Computed values

| formula | space group | system | functional | remark | result |
|---|---|---|---|---|---|
| cadmium sulfate (CdSO4) | Cmcm | - | DFT (PBE) | - | calculated bandgap energy 2.67 eV |
| S1 Se1 W1 | - | free-standing 2D crystal, +4% uniaxial strain along a shortest lattice vector, other dimensions held | GFN1-xTB (tight binding) | - | calculated lowest direct bandgap 1.786 eV |
| C1 N1 Zr2 | P3m1 | - | DFT (LDA) | doubtful: it includes the strain energy of another functional's geometry | heat of formation -1.61 eV/atom |
| Fe1 Ru1 V2 | P4/mmm | - | DFT (r2SCAN) | doubtful: it includes the strain energy of another functional's geometry | heat of formation -0.19 eV/atom |
| Hf1 O4 Sn1 | P-4m2 | - | HSEsol | - | calculated lowest direct bandgap 3.300 eV |
| Br1 Hg1 P1 Sr1 | Pmm2 | - | PBE+D3(BJ) | - | heat of formation -0.93 eV/atom |
| Ba1 Ni1 Tl4 | Pmma | - | DFT (PBE) | - | largest local spin magnetic moment μ_spin 0.000 μB |
| MgAgAs-type ErNiSb | - | -2.25% biaxial strain in the (001) plane, other dimensions held | DFT (r2SCAN) | - | average Fermi velocity 1.182 10⁵ m/s; largest local spin magnetic moment μ_spin 2.895 μB |